Simulation summary

With DFT (PBEsol), we obtain for Cl substituting for F (site 1 of 3) in CaTiF5 (C2/c) (1 in 20) a cell spin magnetic moment of 4 Bohr magnetons and a largest local spin magnetic moment μ_spin of 0.726 Bohr magnetons.
Calculations on Ru_{Co} (4-fold site) in Co2 P2 Y1 (No. 129) (substitution level 1/16) with BEEF-vdW (remark: doubtful) yield a cell spin magnetic moment of 1.963 Bohr magnetons.
With HSEsol, we obtain for Cu_{i}^0 in Cl2 I2 Zr1 (No. 13) (calculated in a cell of 30 atoms) (remark: doubtful) a cell spin magnetic moment of 1 Bohr magnetons.
Calculations on Ge_{As} (site 1 of 2) in Ag1 As5 Ba8 (No. 82) (10% Ge-doped) with MS1 yield a cell spin magnetic moment of 1 Bohr magnetons.